DFT results

With HSE06, we obtain for a neutral V_Sn center (site 1 of 2) in GeSi3C3Sn [P3m1] (48-site supercell, all Δμ = 0 relative to the elemental phases) (remark: doubtful: it includes the strain energy of another functional's geometry) an E_f of 4.49 eV. With HSE06, we obtain for a N_O center (4-fold site) in BaTiAs2O8 [P-3] (substituted fraction x = 1/24) (remark: doubtful) a theoretical widest DOS gap near the Fermi level E_F of 1.917 eV.